Task: estimate the r²SCAN result for Fe on Hf's site in HfO2 [Pca21] (remark: this charge state isn't settled).
Answer: Fe local moment for q = +1 (PAW sphere) 2.58 μ_B, Fe local moment for q = 0 (PAW sphere) 3.43 μ_B, Fe local moment for q = -1 (PAW sphere) 4.12 μ_B, Fe local moment for q = -2 (PAW sphere) 3.65 μ_B, Fe local moment for q = -3 (PAW sphere) 3.15 μ_B and Fe local moment for q = -4 (PAW sphere) 2.62 μ_B

Q: What does r²SCAN give for Fe$_{\mathrm{i}}$ in hafnon (hafnium silicate) (remark: a lower state may be missing)?
A: The Fe local moment for q = +1 (PAW sphere) is 2.88 μ_B, the Fe local moment for q = 0 (PAW sphere) is 2.05 μ_B and the Fe local moment for q = -1 (PAW sphere) is 1.22 μ_B.